Computed values

According to PBEsol, a Ga-for-In substitution (GaIn) in tetragonal BaAu<sub>2</sub>InBi (I-4m2) (1 in 5) has a substitutional energy of 0.13 eV.